With PBE0-D3(BJ)//ωB97X-D3(BJ), we obtain for the gas-phase DEA process e⁻ + Ge(NH2) → Ge + NH2⁻ (remark: not checked against measurements; an atom's spin-orbit lowering may be too small) a thermochemical threshold at 0 K of 3.06 eV.

Calculations on the gas-phase dissociative ionization e⁻ + CFClI2 → CFI2 + Cl⁺ + 2 e⁻ with CCSD(T)//ωB97X-D3(BJ) yield a thermochemical threshold at 0 K of 15.99 eV.

With ωB97M-V//ωB97X-D3(BJ), we obtain for dissociative electron capture by gaseous TaFCl2 to give TaFCl⁻ and atomic chlorine (remark: not checked against measurements; a ground state's spin is unsure; spin-contaminated) a thermochemical threshold at 0 K of 3.43 eV.

With ωB97M-V//ωB97X-D3(BJ), we obtain for the gas-phase ion-pair dissociation e⁻ + AlBr2 → AlBr⁺ + Br⁻ + e⁻ (remark: not checked against measurements) a thermochemical threshold at 0 K of 8.00 eV.

Calculations on the gas-phase ion-pair dissociation e⁻ + SnCl2(NH2) → SnCl(NH2)⁺ + Cl⁻ + e⁻ with CCSD(T)//ωB97X-D3(BJ) (remark: not checked against measurements) yield a thermochemical threshold at 0 K of 7.43 eV.

Calculations on dissociative electron capture by gaseous BClBr2 to give BBr2⁻ and atomic chlorine with PBE0-D3(BJ)//ωB97X-D3(BJ) (remark: not checked against measurements) yield a thermochemical threshold at 0 K of 3.52 eV.

Calculations on the gas-phase dissociative ionization e⁻ + IrMe(CO) → IrMe⁺ + CO + 2 e⁻ with ωB97M-V//ωB97X-D3(BJ) (remark: not checked against measurements; unsure, as CCSD(T) disagrees; includes a large, rough spin-orbit shift) yield a thermochemical threshold at 0 K of 10.18 eV.

With CCSD(T)//ωB97X-D3(BJ), we obtain for the gas-phase ion-pair formation e⁻ + WO2Me → W(O)Me⁺ + O⁻ + e⁻ (remark: not checked against measurements; some of this molecule's thresholds have a large triples correction) a thermochemical threshold at 0 K of 13.55 eV.

Calculations on the gas-phase dissociative ionization e⁻ + AlH3(SMe2) → AlH3 + Me2S⁺ + 2 e⁻ with PBE0-D3(BJ)//ωB97X-D3(BJ) (remark: not checked against measurements) yield a thermochemical threshold at 0 K of 9.41 eV.

Calculations on dissociative ionization of gaseous Si3H8 to Si2H5⁺ + SiH3 + 2e⁻ by electron impact with PBE0-D3(BJ)//ωB97X-D3(BJ) (remark: not checked against measurements) yield a thermochemical threshold at 0 K of 10.85 eV.

Calculations on dissociative electron capture by gaseous IrClBr to give IrBr⁻ and atomic chlorine with B2GP-PLYP-D3(BJ)//ωB97X-D3(BJ) (remark: not checked against measurements; a ground state's spin is unsure) yield a thermochemical threshold at 0 K of 1.92 eV.

Calculations on the gas-phase dissociative electron attachment e⁻ + InMe2(nBu) → InMe(nBu)⁻ + CH3 with PBE0-D3(BJ)//ωB97X-D3(BJ) (remark: not checked against measurements) yield a thermochemical threshold at 0 K of 1.43 eV.

With ωB97M-V//ωB97X-D3(BJ), we obtain for the gas-phase DEA channel Li(allyl) + e⁻ → allyl⁻ + Li (remark: not checked against measurements) a thermochemical threshold at 0 K of 1.74 eV.

Calculations on the gas-phase ion-pair formation e⁻ + HfCl(NH3) → Hf(NH3)⁺ + Cl⁻ + e⁻ with B2GP-PLYP-D3(BJ)//ωB97X-D3(BJ) (remark: not checked against measurements; spin-contaminated) yield a thermochemical threshold at 0 K of 7.43 eV.

Calculations on gas-phase dissociative attachment (e + Mo(CF3)F5 → CF3⁻ + MoF5) with ωB97M-V//ωB97X-D3(BJ) (remark: not checked against measurements) yield a thermochemical threshold at 0 K of -1.01 eV.

With PBE0-D3(BJ)//ωB97X-D3(BJ), we obtain for the gas-phase dissociative ionization e⁻ + Ge(OH)(dmap) → Ge(OH) + dmap⁺ (rearranged) + 2 e⁻ (dmap: 1-dimethylamino-2-propoxo) (remark: not checked against measurements) a thermochemical threshold at 0 K of 9.20 eV.

With CCSD(T)//ωB97X-D3(BJ), we obtain for the gas-phase dissociative ionization e⁻ + InMe(CF3) → In(CF3) + CH3⁺ + 2 e⁻ (remark: not checked against measurements) a thermochemical threshold at 0 K of 10.68 eV.

Calculations on dissociative electron attachment to gas-phase GaHFCl yielding Cl⁻ and GaHF with CCSD(T)//ωB97X-D3(BJ) (remark: not checked against measurements) yield a thermochemical threshold at 0 K of 0.85 eV.

Calculations on the gas-phase dissociative ionization e⁻ + Ru(CO)4(NMe3) → Ru(CO)3(NMe3) + CO⁺ + 2 e⁻ with PBE0-D3(BJ)//ωB97X-D3(BJ) (remark: not checked against measurements) yield a thermochemical threshold at 0 K of 15.25 eV.

With r2SCAN-D4//ωB97X-D3(BJ), we obtain for the gas-phase ion-pair dissociation e⁻ + PO2 → PO⁺ + O⁻ + e⁻ (remark: not checked against measurements) a thermochemical threshold at 0 K of 12.56 eV.

With ωB97M-V//ωB97X-D3(BJ), we obtain for dissociative electron capture by gaseous CF3CH2CHF2 to give CHF2CH2CF2⁻ and atomic fluorine (parent molecule: 1,1,1,3,3-pentafluoropropane) (remark: not checked against measurements) a thermochemical threshold at 0 K of 4.11 eV.

Calculations on GeHCl2⁺ formation from gas-phase GeHFCl2 (e⁻ + GeHFCl2 → GeHCl2⁺ + F + 2e⁻) with B2GP-PLYP-D3(BJ)//ωB97X-D3(BJ) (remark: not checked against measurements) yield a thermochemical threshold at 0 K of 13.42 eV.

With PBE0-D3(BJ)//ωB97X-D3(BJ), we obtain for the gas-phase dissociative ionization e⁻ + Ir(acac)(chd) → Ir(chd) + acac⁺ (rearranged) + 2 e⁻ (acac: acetylacetonato, chd: 1,3-cyclohexadiene) (remark: not checked against measurements) a thermochemical threshold at 0 K of 13.52 eV.

Calculations on GeF2⁺ formation from gas-phase GeF2Br (e⁻ + GeF2Br → GeF2⁺ + Br + 2e⁻) with ωB97M-V//ωB97X-D3(BJ) (remark: not checked against measurements) yield a thermochemical threshold at 0 K of 12.48 eV.